First-principles data

r²SCAN ΔSCF on r²SCAN+rVV10 geometries gives a surface Hf atom (bonded to 6 O, and to Cl of the adsorbate; 1.2 Å below the adsorbate-free surface's top heavy atom; one of 2 alike) beside reacted BCl3 (split into BCl2 (on Hf and O) and Cl (on Hf)) on clean monoclinic HfO2(001) surface (coverage 0.95 × 10¹⁴ cm⁻²) (remark: its lab check passed, but had no case like this; the surface is metastable, as it has a lower form; other products may be lower; less sure for a transition metal in a compound) an E_B(Hf 4f7/2) − E_B(substrate Hf 4f7/2) of 0.09 eV, an initial-state contribution to the substrate-referenced hafnium 4f7/2 binding-energy shift of -0.06 eV and a relaxation contribution to the Hf 4f7/2 chemical shift with respect to the substrate peak of 0.15 eV.